Formula; Symmetry; Functional; Result
rhombohedral NaIn2NpBr6; R3, #146; HSE06 hybrid DFT; calculated energy band gap 3.60 eV
Nb3GeC2; P63/mmc; r2SCAN meta-GGA; "interband imaginary permittivity ε″ at 0.5 eV 111; interband imaginary permittivity ε″ at 0.75 eV 79; interband imaginary permittivity ε″ at 1 eV 52; interband imaginary permittivity ε″ at 1.25 eV 30; interband imaginary permittivity ε″ at 1.5 eV 24; interband imaginary permittivity ε″ at 2 eV 22"
tetragonal HfZn2Si; P4/mmm, #123; r2SCAN meta-GGA; "spectral reflectance R(λ) at 450 nm 57 %; spectral reflectance R(λ) at 550 nm 52 %; spectral reflectance R(λ) at 633 nm 52 %; spectral reflectance R(λ) at 650 nm 51 %"
La2Ni2O5; P42/m; r²SCAN + SOC; "spin-splitting energy ΔE (VB) 0.00 meV; k-linear spin-splitting coefficient of the valence band 0.00 eV Å; SOC-induced conduction-band spin splitting 0.00 meV; SOC-induced spin-splitting parameter α (conduction band) 0.00 eV Å"